the gas-phase dissociative electron attachment e⁻ + MoOCl(OMe) → MoCl(OMe)⁻ + O was studied in B2GP-PLYP-D3(BJ)//ωB97X-D3(BJ) (remark: not checked against measurements), where its thermochemical threshold at 0 K equals 5.55 eV.
Within rev-vdW-DF2, F/θ-TaN(0001) (single adatom, clean Ta-terminated surface) (remark: not checked against measurements) is found to have an adsorption energy referenced to the isolated gas-phase atom (negative if bound) of -6.066 eV.
Within ωB97M-V//r²SCAN+rVV10 with a CCSD(T) cluster correction, the reaction SiH4(g) → SiH3* + H* (dissociative adsorption) at the two atoms of one dimer (bare Ge and bare Ge) on Si(001)-(2×1) with all other surface sites capped by H (A = 2.36 nm² per surface cell) (remark: r2SCAN+rVV10 missed its lab check on barriers) is found to have an activation energy from the adsorbed state of 0.63 eV, a ΔE_TS with reactants at infinite separation as reference of 0.33 eV, an activation energy for the back reaction of 2.23 eV and an energetic span δE, max(E_j − E_i) with state j after state i of 0.63 eV.
(cyclopentadienyl)tris(dimethylamido)hafnium adsorbed on OH-terminated amorphous Ta2O5 (4.7 OH nm⁻²) (A = 1.27 nm² per cell) was studied in transition-state theory on HSE06-D3(BJ)//r²SCAN+rVV10 (remark: not checked against measurements; one patch of a glass that a learned potential made; the slab has a lower form), where its Arrhenius E_a for molecular desorption at 250 °C equals 1.94 eV, its base-10 logarithm of the rate constant for desorption of the intact molecule in s⁻¹ at 150 °C equals -1.1, its base-10 logarithm of the rate constant for desorption of the intact molecule in s⁻¹ at 250 °C equals 3.3, its base-10 logarithm of the rate constant for desorption of the intact molecule in s⁻¹ at 350 °C equals 6.3 and its base-10 logarithm of the rate constant for desorption of the intact molecule in s⁻¹ at 450 °C equals 8.4.
Within ωB97M-V//ωB97X-D3(BJ), the gas-phase dissociative electron attachment e⁻ + Hf(OtBu)4 → Hf(OtBu)3⁻ + OtBu (remark: not checked against measurements) is found to have a thermochemical threshold at 0 K of 4.91 eV.
Within r²SCAN+rVV10, the etch step *Hf + *NH2 + HCl(g) → *Hf-Cl + NH3(g) (HCl turning NH2 into NH3) on monoclinic HfO2(001) after amination, with 3.8 bridging NH2 and 3.8 bridging OH per nm² (surface area of 1.06 nm² per cell) (remark: not checked against measurements; a better way to the gas may need less; the surface is metastable, as it has a lower form) is found to have a reaction energy of the product desorption step of 1.24 eV.
A Ga atom (bonded to 4 O; 3.85 Å from the defect) at an O vacancy holding one H (charge -1; as H on metal; the missing O was bonded to 4 Zn; nearest metals Zn at 1.5 Å, Zn at 1.7 Å, In at 2.1 Å, Zn at 2.7 Å and Zn at 3.3 Å) in amorphous phase of In-Ga-Zn-O with 1:1:4 cation stoichiometry was studied in HSE06 on r²SCAN geometries (remark: such values missed their lab check; a learned potential made the glass; it may ionize in a larger cell; metals trap two of the electrons, and in HSE06 such forms are almost never as stable as charge +1), where its quadrupole interaction constant C_Q of the ⁷¹Ga nucleus equals -14.5 MHz.
A freestanding 1.81 nm thick membrane with (111) surface orientation, made of Ta (space group #229) (thickness 19 ML, temperature 300 K, current direction [10-1]) was studied in DFT (r2SCAN) (remark: not checked against measurements; magnetic here, unlike the bulk, perhaps spuriously; functionals differ widely on its moments), where its width-normalised Sharvin conductance G_Sh/W equals 14.1 G₀/nm, its area-specific ballistic conductance G_bal/A equals 0.600 ×10¹⁵ S/m², its ballistic G/A as a fraction of the bulk value equals 0.353, its σ/σ_bulk (same constant τ) equals 0.170 and its majority-spin fraction of the ballistic conductance equals 54 %.
Within transition-state theory on optB88-vdW//r²SCAN+rVV10 (no better than guessing on published processes), the initial uptake of bis(ethylcyclopentadienyl)ruthenium after the inhibitor (dimethylamino)trimethylsilane (100 Pa; a full layer wherever it stays) on Si(100)-(2×1), with one OH and one H on each dimer, and every OH on the same side of the row versus methylated amorphous SiO2 (a model of SiOCH), with 2.8 Si-CH3 and 1.4 OH per nm² (precursor pressure of 10 Pa) (remark: r2SCAN+rVV10 missed its lab check on sticking probabilities; first steps on ideal surfaces, not a film's selectivity; one patch of a glass that a learned potential made; the slab may have a lower form; this approach missed its lab check on selectivity; uptake on hydroxylated Si may be too low) is found to have a log10 of the uptake rate on hydroxylated Si over that on SiOCH (150 °C) of -53.7, a log10 of the uptake rate on hydroxylated Si over that on SiOCH (250 °C) of -44.9 and a log10 of the uptake rate on hydroxylated Si over that on SiOCH (350 °C) of -38.8.
Na on Zr's site in HfZrO4 (space group P-1) (an ordered alloy) was studied in hybrid DFT (HSE06), where its most positive thermodynamically stable charge state equals 1 e and its lowest charge state that is stable equals -3 e.
Within r²SCAN+rVV10 on rescaled rev-vdW-DF2 geometries, Al in place of one Si atom 2.5 Å below the Si-terminated tetragonal WSi2(112) surface (remark: the same calculation in rev-vdW-DF2 missed its lab check on pure metals) is found to have an E_f(Al_Si) with respect to solid Al and Si of 0.11 eV and an E_segr from a like site at 4.4 Å depth to this site (negative if exothermic) of 0.00 eV.
Within PBE0-D3(BJ)/SMD//B3LYP-D4, the aqueous cleavage of the Si-O bond of Si(OSiH3)F2-OSiH3 (a cluster model of SiO2) by water (helped by NH4⁺) (3 further explicit waters, etchant at 1 mol/L, associative path) (remark: this method missed its lab check) is found to have an overall free-energy barrier ΔG‡ (25 °C, largest climb from the reactants or any earlier minimum) of 58.3 kJ/mol and a log10(k_Eyring/s⁻¹) per bond at 25 °C with 1 mol/L etchant of 2.6.